Simulation summary

DFT-LDA run on orthorhombic Zn4Ga7Al [#38] finished: density of states within about 0.4 eV of the Fermi energy = 0.329 states/eV per atom
MS2 run on Ga3Al3N4As2 [Pmm2], +1% uniaxial strain along [010] finished: density of states within about 0.4 eV of the Fermi energy = 0.095 states/eV per atom
DFT (PBE) run on orthorhombic LiTiWO5 [#38] (remark: doubtful) finished: density of states within about 0.4 eV of the Fermi energy = 0.300 states/eV per atom
WC run on trigonal Bi7AsSe4 [#156] finished: density of states within about 0.4 eV of the Fermi energy = 0.383 states/eV per atom
rev-vdW-DF2 run on trigonal As4SeS [#156] finished: density of states within about 0.4 eV of the Fermi energy = 0.387 states/eV per atom
r2SCAN meta-GGA run on hexagonal Hf2Ti2AlN3 [#194] finished: density of states within about 0.4 eV of the Fermi energy = 0.265 states/eV per atom
DFT-LDA run on SrZrRu6Si4 [P6/mmm] finished: density of states within about 0.4 eV of the Fermi energy = 0.834 states/eV per atom
DFT (PBE) run on cubic LiW2O4 [#227] finished: density of states within about 0.4 eV of the Fermi energy = 0.395 states/eV per atom